## tantalum tungsten nitride (TaW₃N₄) in C2, No. 5, neutral vacancy on the W sublattice (site 1 of 3), 24-atom supercell, elemental reference states
PET-MAD-S 1.6 (machine-learned potential) results
E_f: -2.92 eV

## Sn3SSe2 in P-3m1, neutral S vacancy, 24-atom cell, from the pure elements
GGA-PBEsol results
remark: doubtful
E_f: 2.08 eV